With RPBE on r2SCAN geometries, we obtain for vacancy-mediated gold diffusion in Al2Pt (Fm-3m, #225) (at an Al lattice site with a paired Al vacancy, rich limits bounded by the pure elements or by spontaneously forming vacancies, no competing compounds included) (remark: the same calculation in r2SCAN missed its lab check; an upper bound; diffusion in real samples may be far faster) a Pt-rich activation energy for diffusion via equilibrium vacancies of 1.57 eV and an Al-rich activation energy for diffusion via equilibrium vacancies of 2.89 eV.
With optB86b-vdW on r2SCAN geometries, we obtain for vacancy-mediated chromium diffusion in HfN (Fm-3m, #225) (at a Hf lattice site with a paired Hf vacancy, rich limits bounded by the pure elements or by spontaneously forming vacancies, no competing compounds included) (remark: the same calculation in r2SCAN missed its lab check; diffusion in real samples may be far faster) a Hf-rich activation energy for diffusion via equilibrium vacancies of 4.84 eV and a N-rich activation energy for diffusion via equilibrium vacancies of 3.18 eV.
With PBEsol on r2SCAN geometries, we obtain for Na migration by the vacancy mechanism in Ti2AlC (P63/mmc) (on Al's site, paired with a vacancy of Al) (remark: the same calculation in r2SCAN missed its lab check; a structure wasn't relaxed in its final electronic state; diffusion in real samples may be far faster) a Q with thermal equilibrium vacancies (relative to bulk Al) of 3.73 eV.
With RPBE on r2SCAN geometries, we obtain for vacancy-mediated osmium diffusion in Al (Fm-3m, #225) (occupying the Al lattice site, associated with a missing Al atom) (remark: the same calculation in r2SCAN missed its lab check on differences between solutes) a diffusion activation energy at the equilibrium vacancy concentration of 2.55 eV and an activation energy of diffusion at a fixed vacancy concentration of 2.00 eV.
With DFT-r2SCAN, we obtain for vacancy-mediated zirconium diffusion in AlRu (Pm-3m, #221) (at an Al lattice site with a paired Al vacancy, rich limits bounded by the pure elements or by spontaneously forming vacancies, no competing compounds included) (remark: this method missed its lab check; a structure wasn't relaxed in its final electronic state; an upper bound; the vacancy wasn't relaxed in its final electronic state; diffusion in real samples may be far faster) a Ru-rich activation energy for diffusion via equilibrium vacancies of 5.65 eV and an Al-rich activation energy for diffusion via equilibrium vacancies of 7.07 eV.
Calculations on vacancy-mediated tantalum diffusion in Si2Zr (Cmcm, #63) (on Zr's site, paired with a Zr vacancy, axes c < a < b, rich limits from the pure elements or spontaneous vacancy formation, competing phases ignored) with DFT-r2SCAN (remark: this method missed its lab check; diffusion in real samples may be far faster) yield a Zr-rich activation energy for diffusion via equilibrium vacancies of 8.13 eV and a Si-rich activation energy for diffusion via equilibrium vacancies of 6.54 eV.
Calculations on vacancy-mediated niobium diffusion in Al3Ni2 (P-3m1, #164) (at a Ni lattice site with a paired Ni vacancy, rich limits bounded by the pure elements or by spontaneously forming vacancies, no competing compounds included) with DFT-r2SCAN (remark: this method missed its lab check; may not be converged with the cell's size; an upper bound; diffusion in real samples may be far faster) yield a Ni-rich activation energy for diffusion via equilibrium vacancies of 3.02 eV and an Al-rich activation energy for diffusion via equilibrium vacancies of 1.42 eV.
Calculations on vacancy-mediated germanium diffusion in CMo2 (Pbcn, #60) (substituting for Mo, with an Mo vacancy partner, cell setting a < c < b, rich conditions bounded by the elemental phases or by spontaneous vacancy formation, other compounds neglected) with optB86b-vdW on r2SCAN geometries (remark: the same calculation in r2SCAN missed its lab check; diffusion in real samples may be far faster) yield a Mo-rich activation energy for diffusion via equilibrium vacancies of 5.09 eV and a C-rich activation energy for diffusion via equilibrium vacancies of 4.82 eV.
With optB86b-vdW on r2SCAN geometries, we obtain for vacancy-mediated copper diffusion in NiSi2 (Fm-3m, #225) (at a Si lattice site with a paired Si vacancy, rich limits bounded by the pure elements or by spontaneously forming vacancies, no competing compounds included) (remark: the same calculation in r2SCAN missed its lab check; diffusion in real samples may be far faster) a Ni-rich activation energy for diffusion via equilibrium vacancies of 1.71 eV and a Si-rich activation energy for diffusion via equilibrium vacancies of 2.20 eV.
Calculations on vacancy-mediated zinc diffusion in Al3Ru2 (I4/mmm, #139) (at a Ru lattice site with a paired Ru vacancy, rich limits bounded by the pure elements or by spontaneously forming vacancies, no competing compounds included) with PBEsol on r2SCAN geometries (remark: the same calculation in r2SCAN missed its lab check; an upper bound; diffusion in real samples may be far faster) yield a Ru-rich activation energy for diffusion via equilibrium vacancies of 5.34 eV and an Al-rich activation energy for diffusion via equilibrium vacancies of 3.67 eV.
With PBEsol on r2SCAN geometries, we obtain for vacancy-mediated potassium diffusion in Cu (Fm-3m, #225) (occupying the Cu lattice site, associated with a missing Cu atom) (remark: the same calculation in r2SCAN missed its lab check on differences between solutes) a diffusion activation energy at the equilibrium vacancy concentration of 1.36 eV and an activation energy of diffusion at a fixed vacancy concentration of 0.11 eV.
With optB86b-vdW on r2SCAN geometries, we obtain for vacancy-mediated silicon diffusion in CNb (Fm-3m, #225) (at a Nb lattice site with a paired Nb vacancy, rich limits bounded by the pure elements or by spontaneously forming vacancies, no competing compounds included) (remark: the same calculation in r2SCAN missed its lab check; diffusion in real samples may be far faster) a Nb-rich activation energy for diffusion via equilibrium vacancies of 7.44 eV and a C-rich activation energy for diffusion via equilibrium vacancies of 7.31 eV.
With RPBE on r2SCAN geometries, we obtain for vacancy-mediated palladium diffusion in Si2Ta (P6_222, #180) (at a Ta lattice site with a paired Ta vacancy, rich limits bounded by the pure elements or by spontaneously forming vacancies, no competing compounds included) (remark: the same calculation in r2SCAN missed its lab check; an upper bound; diffusion in real samples may be far faster) a Ta-rich activation energy for diffusion via equilibrium vacancies of 7.96 eV and a Si-rich activation energy for diffusion via equilibrium vacancies of 6.62 eV.
With DFT-r2SCAN, we obtain for vacancy-mediated iridium diffusion in CMo (P-6m2, #187) (at a Mo lattice site with a paired Mo vacancy, rich limits bounded by the pure elements or by spontaneously forming vacancies, no competing compounds included) (remark: this method missed its lab check; diffusion in real samples may be far faster) a Mo-rich activation energy for diffusion via equilibrium vacancies of 8.97 eV and a C-rich activation energy for diffusion via equilibrium vacancies of 8.54 eV.
With DFT-r2SCAN, we obtain for vacancy-mediated beryllium diffusion in Ir (Fm-3m, #225) (occupying the Ir lattice site, associated with a missing Ir atom) (remark: this method missed its lab check on differences between solutes) a diffusion activation energy at the equilibrium vacancy concentration of 3.50 eV and an activation energy of diffusion at a fixed vacancy concentration of 1.84 eV.
With PBEsol on r2SCAN geometries, we obtain for vacancy-mediated silver diffusion in Al3Nb (I4/mmm, #139) (at an Al lattice site with a paired Al vacancy, rich limits bounded by the pure elements or by spontaneously forming vacancies, no competing compounds included) (remark: the same calculation in r2SCAN missed its lab check; diffusion in real samples may be far faster) a Nb-rich activation energy for diffusion via equilibrium vacancies of 3.37 eV and an Al-rich activation energy for diffusion via equilibrium vacancies of 3.94 eV.